crystal & space group & theory & energy separation ΔE to the next valence band [eV] \\
\hline
K$_{3}$PO$_{3}$Se & P2$_{1}$/m & r²SCAN & 0.03 \\
NiBa$_{2}$H$_{6}$ & Cmce & r²SCAN & 0.00 \\
RaTe$_{3}$ & P$\bar{4}$2$_{1}$m & r2SCAN+rVV10 & 0.00 \\
KZnP & P-6m2 & r2SCAN+rVV10 & 0.00 \\
MoW$_{2}$Se$_{6}$ & P3m1 & r2SCAN+rVV10 & 0.17 \\
C9H6O4 & P21/c & r2SCAN+rVV10 & 0.00 \\
Hg$_{2}$RbF & Cmcm & r2SCAN+rVV10 & 1.83 \\
Ba$_{3}$SbAs & P2$_{1}$/c & r2SCAN+rVV10 & 0.00 \\
C$_{12}$H$_{12}$CdI$_{2}$N$_{2}$ & C2/c & r2SCAN+rVV10 & 0.00 \\
RhAgTl$_{2}$F$_{6}$ & Fm$\bar{3}$m & r²SCAN & 0.00 \\
C14H15BrClN3O3 & P-1 & r2SCAN+rVV10 & 0.26 \\
CdLu$_{2}$S$_{4}$ & Fd$\bar{3}$m & r²SCAN & 0.00 \\